DFT results

We ran HSE06 hybrid DFT on Pt2YB [P6222] (r2SCAN structure) and found that its ballistic conductance per area (across the (0001) plane) is 0.128 ×10¹⁵ S/m², its ballistic conductance per area (across the (10-10) plane) is 0.0945 ×10¹⁵ S/m², its ballistic conductance per area (across the (11-20) plane) is 0.0935 ×10¹⁵ S/m² and its ballistic conductance per area (across the (10-11) plane) is 0.108 ×10¹⁵ S/m².

When a 5-layer stack of WS2 in AbA BcB CbC BcB CaC stacking (sites lettered from the bottom, anions in capitals) is calculated with DFT-LDA (remark: not checked against measurements; the LDA lacks long-range dispersion), the interlayer binding energy (per interface) is 12.38 meV/Å².